Computed values

According to r2SCAN, intermetallic Y2Co3Ru (R-3m) has a largest atomic moment of 1.68 μB, a magnetisation of 0.53 T, a size of the spin polarisation at Fermi level of 34 % and a lead of parallel spins over the best other order of 40 meV per magnetic atom.

According to r2SCAN, Cu2Mg2O3 (copper magnesium oxide) (P4/mmm) has a volume of 11 Å³ per atom.

At the r2SCAN+U level, Sr3NiO5 (P-1) (remark: the magnetic order is undecided) shows a largest atomic moment of 0.95 μB, a magnetisation of 0.05 T, a size of the spin polarisation at Fermi level of 100 % and a lead of parallel spins over the best other order of 1 meV per magnetic atom.

According to r2SCAN, TiTa3C (titanium tantalum carbide) (Pm) has a net magnetic moment of 0.0 μB per atom.

At the r2SCAN+rVV10 level, intermetallic ScNiZn3Bi4 (P6_3/mmc) shows a volume of 22 Å³ per atom.

According to r2SCAN, LaNb3Ga2B4 (C2/m) has a net magnetic moment of 0.0 μB per atom.

At the r2SCAN level, dilithium metasilicate (Li2SiO3) (C2/m) shows a bulk modulus of 151 GPa.

At the r2SCAN+rVV10 level, Cu2SnO5 (copper tin oxide) (P2_1/c) shows a volume of 10 Å³ per atom.